crystal, space group, case, functional, result
B20 FeSi, -, "(0 0 1) face, 8.8 Å film", WC, largest single-site spin moment (m_max) 1.964 Bohr magnetons
MgNiO2, P-6m2, -, AM05+U, net magnetic moment μ 0.50 Bohr magnetons per atom
WMoS2Se2, P2/m, "two-dimensional crystal, 3 layers", PET-MAD-S 1.6+D3(BJ) (machine-learned potential), energy of cleavage 0.47 J/m^2
Sc2TaNbO8, C2, "neutral vacant O site (VO) (site 2 of 4), 24-atom cell", HSE, computed max. energy gap near EF 3.184 eV; computed HOMO-LUMO energy gap ΔEHL 1.611 eV